Formula & Case & Functional & Result \\
\hline
second intermediate in the aqueous cleavage of the Ti-N bond of Ti(OOH)(OH)2-NHTi(OH)3 (a cluster model of titanium nitride in peroxide) by HO2⁻ (keeping its O-O bond) & 3 further explicit waters, etchant at 1 mol/L, a path on which the metal first binds the new group; at this point: with the bond whole and a new group other than water on the metal & ωB97M-V/SMD//B3LYP-D4 & Wiberg bond order between the central Ti and the leaving N 0.49 \\
first transition state in the aqueous cleavage of the Ti-N bond of TiF3-NH2 (a cluster model of the oxidised surface of a nitride of Ti) by HF with H3O⁺ & 3 further explicit waters, etchant at 1 mol/L, its parts already together, a path on which the metal first binds the new group; at this point: Ti-F forms and H transfer & ωB97M-V/SMD//B3LYP-D4 & Wiberg bond order between the central Ti and the leaving N 0.48; Wiberg bond index of the forming Ti–F bond 0.13 \\
transition state in the aqueous cleavage of the Ti-N bond of Ti(NH2)3-NHTi(NH2)3 (a cluster model of a nitrogen-rich nitride of Ti) by acid hydrolysis with H3O⁺ & 3 further explicit waters, etchant at 1 mol/L, hydrolysis; at this point: Ti-N breaks & ωB97M-V/SMD//B3LYP-D4 & Wiberg bond order between the central Ti and the leaving N 0.04 \\
first saddle point for Ti-N bond cleavage in TiF3-NH2, a cluster model of an oxidised titanium nitride surface, by HF in water & 3 further explicit waters, etchant at 1 mol/L, a path on which the metal first binds the new group; at this point: Ti-F forms and H transfer & ωB97M-V/SMD//B3LYP-D4 & Wiberg bond order between the central Ti and the leaving N 0.40; intrinsic atomic orbital (IAO) charge on the Ti center 1.64 e; IAO partial charge of the leaving nitrogen atom -0.79 e \\